Computed values

decomposition of SiH3N(CH3)2* to N(CH3)2* + SiH3* on acac-covered Co/Si-terminated CoSi(100) at 2.6 acac/nm², 1.56 nm² cell, acac: acetylacetonate / RPBE//rev-vdW-DF2 (remark: it may split as it lands; only an estimate, as no saddle converged; the reactant is unbound in this method, so this means little) / activation barrier from the adsorbed reactant: 1.67 eV
a single Pd adatom on Mo(211) / transition-state theory on RPBE with r²SCAN+rVV10's prefactor (remark: the same calculation in r2SCAN+rVV10 missed its lab check on barriers; the prefactor is assumed, and may be tenfold off) / rate per path of exchange with a surface atom (25 °C): 6.2e-15 s⁻¹ / rate per path of exchange with a surface atom (100 °C): 1.2e-09 s⁻¹ / rate per path of exchange with a surface atom (250 °C): 0.0014 s⁻¹ / rate per path of exchange with a surface atom (400 °C): 3.1 s⁻¹
beta-gallia, Mn_Ga, charge -1, spin 5/2, on the Ga site with 6 O at a mean 2.00 Å, about Cs symmetry, nucleus: O with 2 Ga at 1.80 Å and 1 Mn at 2.06 Å, 2.06 Å from the atom with the most spin / HSE06 / principal ¹⁷O hyperfine value (smallest in size): -9.30 MHz / principal ¹⁷O hyperfine value (middle in size): -10.1 MHz / principal ¹⁷O hyperfine value (largest in size): -12.3 MHz / core-polarization part of the isotropic ¹⁷O hyperfine coupling: 0.55 MHz
amorphous mixed oxide of indium, gallium and zinc in the atomic proportions 1:1:2, O atom (bonded to 2 In, 1 Ga and 1 Zn; to 1 In, 1 Ga and 1 Zn without the defect; 3.80 Å from the defect) at interstitial H (charge -1; as a hydroxyl; nearest metals Zn at 2.4 Å, In at 2.6 Å, In at 2.7 Å, Ga at 2.9 Å and Zn at 2.9 Å) / LAK on r²SCAN geometries (remark: such values missed their lab check; a learned potential made the glass; it may ionize in a larger cell; metals trap two of the electrons, and in HSE06 such forms are almost never as stable as charge +1; includes a lasting rearrangement of the glass) / quadrupole coupling C_Q of ¹⁷O: 2.65 MHz
hexagonal lanthanum(III) oxide (space group P-3m1, no. 164), Ge_La–Ge_La, charge 0, atom: O with 2 Ge at 1.82 to 2.07 Å and 2 La at 2.63 Å, 1.8 Å from the defect / HSE06 ΔSCF on r²SCAN geometries (remark: such values missed their lab check) / core-level O 1s binding-energy shift (relative to the same site in the perfect crystal): 1.32 eV / core-level O 1s binding-energy shift (relative to the mean over O's sites in the perfect crystal): 1.45 eV
the reaction SiH3N(CH3)2* → SiH2N(CH3)2* + H* on Si-terminated C54-TiSi2(111) precovered with 10.3 Cl per nm², 1.36 nm² cell / r²SCAN+rVV10//rev-vdW-DF2 (remark: the same calculation in rev-vdW-DF2 missed its lab check on clean surfaces' barriers; the layer has a lower arrangement that the search missed; the surface itself rearranges; counts from the reactant's rearranged layer; the top may be too high, as its layer is in a higher form than the reactant's; may include a further rebuilding of the surface; it binds differently on the clean surface) / energy of the transition state less that on the clean surface, both relative to the gas: 2.25 eV
HfC (hafnium monocarbide) (space group Fm-3m, no. 225), tensile loading in the [110] direction, uniaxial stress state / r²SCAN (remark: past the first instability in r2SCAN) / transverse strain (along [001], at 32.5% tensile strain): -5.1 % / transverse strain (along [001], at 35% tensile strain): -5.1 %
(V_S + O) near the interface of monolayer WS2 with an overlying amorphous HfO2 film, interface 1, 1.5 Å deep in the monolayer WS2 / HISS (remark: one site in one model; shallow levels aren't counted) / stable charge across the gap of monolayer WS2: 0.00 e
the aqueous cleavage of the Al-P bond of Al(OH)2(H2O)-PH2 (a cluster model of AlP) by HCl, 3 further explicit waters, etchant at 1 mol/L, its parts already together, a path on which the metal first binds the new group / ωB97M-V/SMD//B3LYP-D4 (remark: this method missed its lab check; the change with temperature is unreliable; the metal has fewer neighbors than in many solids, so may react far more easily than its film; the metal may hold too few waters; ωB97M-V's barriers on metals are below measured ones) / Gibbs energy barrier at 80 °C (largest rise from the reactants or any minimum reached first): 46.8 kJ/mol / log10 of the Eyring rate per bond in s⁻¹ (80 °C, 1 mol/L of preassociated etchant): 5.9
H2O(ads) → OH(ads) + H(ads) on Ir(211) at a F precoverage of 14.6 nm⁻², 1.09 nm² surface supercell / optB88-vdW//rev-vdW-DF2 (remark: not checked against measurements; the layer rearranges into a lower form than its reference; the layer rearranges into a higher form than its reference, and a lower one may exist; the layer has a lower arrangement that the search missed) / reaction energy (each species adsorbed separately): 1.84 eV
baddeleyite-type hafnium dioxide, Lu_Hf–F_O, O site, CN = 3 (Hf), d_avg = 2.08 Å, M = 1 μB (q = +1), 0 μB (q = 0) / DD-r²SCAN (remark: such values missed their lab check) / vertical emission energy if radiative (electron capture at charge +1): 4.47 eV
ZrSi2 (space group Cmcm), In migration by the vacancy mechanism, on Si's site, paired with a vacancy of Si, axes c < a < b / r²SCAN / Bader charge of In (at the transition state): -0.09 e / magnetic moment of In (at the transition state): 0 μB / relaxation volume (at the transition state): 6.4 Å³ / shortest In-Si distance (at the transition state): 2.69 Å / shortest In-Zr distance (at the transition state): 2.88 Å
unpassivated, adsorbate-free Ge(001) surface, 2×1, reaction SiH3Cl(g) → SiH2Cl* + H* (dissociative adsorption; SiH2Cl goes to the Sn atom and H to the Ge atom) at neighbouring atoms of two dimers in one row (bare Ge and bare Sn), surface cell area 2.56 nm² / HSE06-D3(BJ)//r²SCAN+rVV10 (remark: r2SCAN+rVV10 missed its lab check on barriers) / activation barrier (from the adsorbed state): 0.78 eV / transition-state energy (relative to the separated reactants): 0.23 eV / reverse barrier: 1.25 eV / overall barrier (largest rise from any state to a later one): 0.78 eV
single Ti adatom on 1.5% biaxially tensile-strained Co(0001) / RPBE / distance to the nearest Co atom (at its lowest site): 2.27 Å / height above the clean surface's outermost atom (at its lowest site): 1.69 Å / Bader charge (at its lowest site): 0.93 e / magnitude of its Hirshfeld spin moment (at its lowest site): 1.17 μB
the gas-phase ligand exchange NbH3Cl2 + SiH4 → NbH4Cl + SiH3Cl / CCSD(T)//ωB97X-D3(BJ) (remark: not checked against measurements; the saddle lies below the separated products; its basis overbinds saddles with such heavy atoms, so the barrier is probably too low) / activation enthalpy at 298 K (from separated reactants, singlet path): 69.6 kJ/mol
a free-standing (101) film of 3 cation layers cut from tetragonal (P42/nmc) Hf0.5Zr0.5O2, indexed on a 3.6 × 3.6 × 5.2 Å cell, Hf and Zr in alternate planes, with 4 × (O replaced by 2 F) on each face per 45 Å² cell / r²SCAN+rVV10 (remark: not checked against measurements; it may have no barrier to the lower form; only metastable) / mean bond length of F bound to 1 cation (at the face with the higher vacuum level): 1.88 Å / mean Bader charge of F bound to 1 cation (at the face with the higher vacuum level): -0.63 e / mean bond length of F bound to 3 cations (at the face with the higher vacuum level): 2.19 Å / mean Bader charge of F bound to 3 cations (at the face with the higher vacuum level): -0.77 e / mean bond length of O bound to 4 cations (at the face with the higher vacuum level): 2.23 Å / mean Bader charge of O bound to 4 cations (at the face with the higher vacuum level): -1.34 e
CO adsorbed on bare Re(0001), coverage 0.95 per nm², intact / vdW-DF2 (remark: the same calculation in r2SCAN+rVV10 missed its lab check) / adsorption energy (negative if bound): -1.22 eV
gaseous AsOCl, name: chlorooxoarsenic / binary-encounter-Bethe (BEB) theory on G0W0 levels//ωB97X-D3(BJ) (remark: not checked against measurements) / electron-impact ionization rate coefficient (Maxwellian electrons, kT = 2 eV): 1.4e-16 m³/s / electron-impact ionization rate coefficient (Maxwellian electrons, kT = 3 eV): 1.4e-15 m³/s / electron-impact ionization rate coefficient (Maxwellian electrons, kT = 5 eV): 1e-14 m³/s / electron-impact ionization rate coefficient (Maxwellian electrons, kT = 10 eV): 5.6e-14 m³/s
ZnO (zinc(II) oxide) (space group P6_3mc, no. 186), wurtzite-type, compressed along [10-10] with transverse and shear stresses relaxed to zero / RPBE / true compressive stress (at 0.8% compressive strain): 0.92 GPa / true compressive stress (at 2% compressive strain): 2.30 GPa / true compressive stress (at 4% compressive strain): 4.42 GPa / true compressive stress (at 6% compressive strain): 6.38 GPa / true compressive stress (at 8% compressive strain): 8.17 GPa / true compressive stress (at 10% compressive strain): 9.67 GPa
Si-site Al at the symmetric tilt grain boundary with (114) boundary plane and [1-10] tilt axis in C11b WSi2, Si substitutional site, 3.0 Å off the boundary plane, 1 solute/0.82 nm² / r²SCAN (remark: not checked against measurements) / segregation energy from a substitutional site in bulk WSi2 (negative if bound): 0.15 eV
HfSiO4 (hafnium orthosilicate) (space group I4_1/amd, no. 141), N_O–Al_Si, charge +1, spin 1/2, about C1 symmetry, nucleus: O with 1 Si at 1.60 Å and 2 Hf at 2.13 to 2.33 Å, 2.49 Å from the atom with the most spin / DD-PBE0 on HSE06 geometries (remark: this charge is never the stable one) / isotropic ¹⁷O hyperfine coupling a: -9.10 MHz / axial ¹⁷O hyperfine coupling b (A∥ = a + 2b): -8.59 MHz / quadrupole coupling eQVzz/h of ¹⁷O: -2.92 MHz / net spin on the atom (in its Voronoi cell): 0.048 electrons
ring opening of adsorbed cyclo[CCCHCHCH] to adsorbed CHCHCHCC on Al-terminated Ni2Al3(10-11) / RPBE//rev-vdW-DF2 / activation barrier from the adsorbed reactant: 2.10 eV
CCO adsorbed on Rh(211) with a precoverage of 3.7 CHC nm⁻², 1.07 nm² surface supercell / optB88-vdW//rev-vdW-DF2 (remark: the same calculation in rev-vdW-DF2 missed its lab check on clean surfaces) / formation energy (against CH4(g), H2O(g) and H2(g)): 2.85 eV / change in adsorption energy from the clean surface (positive if weaker): 0.33 eV
gaseous HfCl3(NiPr2), name: trichloro(diisopropylamido)hafnium / binary-encounter-Bethe (BEB) theory on G0W0 levels//ωB97X-D3(BJ) (remark: not checked against measurements) / peak total electron-impact ionization cross section: 33.7 Å² / electron energy at the peak of the ionization cross section: 72 eV
anatase titania (space group I4_1/amd, no. 141), vanadium-on-titanium substitution, total magnetization (μB): 1 for q = +2, 0 for q = +1 / HISS (remark: the same atoms are lower as another defect; such values missed their lab check) / relaxation energy (charge +2, from the geometry of charge +1): 1.51 eV / Huang Rhys factor (charge +2, from the geometry of charge +1): 35 / effective phonon energy (charge +2, along the +2/+1 configuration coordinate): 39 meV / relaxation energy (charge +1, from the geometry of charge +2): 1.64 eV / Huang Rhys factor (charge +1, from the geometry of charge +2): 33 / effective phonon energy (charge +1, along the +2/+1 configuration coordinate): 45 meV
Si–Ge bond cleavage in SiH2(GeH3)-GeH3 (a cluster model of SiGe) by F⁻ in aqueous solution, 4 additional explicit H₂O, etchant at 1 mol L⁻¹, associative reaction path / r²SCAN-D4/SMD//B3LYP-D4 (remark: this method missed its lab check; ωB97M-V's barriers for Ge and SiGe are far above those from measured etch rates) / Gibbs energy barrier at 25 °C (largest rise from the reactants or any minimum reached first): 74.1 kJ/mol / log10 of the Eyring rate per bond in s⁻¹ (25 °C, 1 mol/L of etchant): -0.2
intact Al–O bond near the interface of amorphous Al2O3 on a SnO(001) substrate, 1.5 Å into the amorphous Al2O3 from interface 1, total charge 0, reaction: Al-O + H2 → Al-H + H-O / RPBE (remark: one path at one site in one model; not checked against measurements) / forward barrier: 0.41 eV / reverse barrier: 0.52 eV / reaction energy (final less initial state): -0.11 eV
bare Ti(0001), C atom (in C3H7Si; bonded to 2 H and Si, and to 3 Ti of the surface; one of 2 alike) of reacted SiMe3Cl (split into C3H7Si (on Ti), 2 × H (on Ti) and Cl (on Ti)), coverage 0.84 per nm² / r²SCAN ΔSCF on r²SCAN+rVV10 geometries (remark: not checked against measurements; other products may be lower) / core-level C 1s binding-energy shift (relative to C bonded to 3 H and Si in gaseous SiMe3Cl, after adding the adsorbate-free surface's work function): -2.05 eV / initial-state part of the C 1s shift (relative to C bonded to 3 H and Si in gaseous SiMe3Cl, after adding the adsorbate-free surface's work function): 1.60 eV / final-state (screening) part of the C 1s shift (relative to C bonded to 3 H and Si in gaseous SiMe3Cl, after adding the adsorbate-free surface's work function): -3.65 eV
Si(100)-(2×1), with one OH and one H on each dimer, and every OH on the same side of the row, F atom (in C5H2F6O2; bonded to C; one of 6 alike) of reacted hexafluoroacetylacetone (enol) (inserted into a surface Si-Si bond), coverage 0.85 per nm² / PBEsol ΔSCF on r²SCAN+rVV10 geometries (remark: not checked against measurements; the surface is metastable, as it has a lower form; other products may be lower) / core-level F 1s binding-energy shift (relative to F bonded to C in gaseous Hhfac, a mean over 6 such atoms): -2.27 eV
[Ru(NH3)6(H2O)]⁴⁺ in aqueous solution, capped-trigonal-prismatic coordination, singlet spin state / B3LYP-D4/C-PCM with no outer waters / shortest bond length from Ru to ammonia: 2.108 Å / longest bond length from Ru to ammonia: 2.136 Å / bond length from Ru to water: 2.085 Å
gas-phase ligand exchange Cu(acac)2 + Al(CH3)3 → Cu(acac)(CH3) + Al(acac)(CH3)2, acac: acetylacetonate / ωB97M-V//ωB97X-D3(BJ) / Eckart tunneling factor at the highest transition state (100 °C): 1 / Eckart tunneling factor at the highest transition state (200 °C): 1 / Eckart tunneling factor at the highest transition state (300 °C): 1 / Eckart tunneling factor at the highest transition state (400 °C): 1
intermediate for Al-Sb bond breaking in aqueous H3PO4 etching of AlSb (cluster model AlCl2(H2O)-SbH2), 3 further explicit waters, etchant at 1 mol/L, a path on which the metal first binds the new group; at this point: with the bond whole and a new group other than water on the metal / B3LYP-D4/C-PCM / Al-Sb distance (bond to the leaving group): 2.650 Å